First-principles data

Sr₂La₂O₅ (space group Cmce) by PBE0 -> band gap by PBE0 5.69 eV
Mg₂Ge₃O₈ (space group C2/m) by PBE0 -> band gap by PBE0 6.05 eV
dolomite-type MgCd(CO₃)₂ by PBE0 -> band gap by PBE0 6.55 eV